Simulation summary

DFT-r2SCAN gives Ho2C2Te [C2/m] (temperature: 300) a Γ_4ph/Γ_total of heat-carrying phonons at 300 K (r2SCAN, BTE) of 14.0 % and a r2SCAN BTE mean free path Λ50 at 50% thermal conductivity accumulation at 300 K of 22.3 nm. r²SCAN+rVV10 predicts that the Sr2SbH(100) surface [P4/mmm] has a VBM depth below vacuum of 1.39 eV. DFT-r2SCAN gives Cs3Nd(PO4)2 [P-3m1] a cell volume per atom of 18.5 Å3/atom. r²SCAN's bands with HSE06's correction to the gap (with spin-orbit coupling) predicts that NaCuO [I4/mmm] (temperature: 300, carriers: holes, doping: 19) has a calculated band-gap energy (incl. SOC) of 2.64 eV.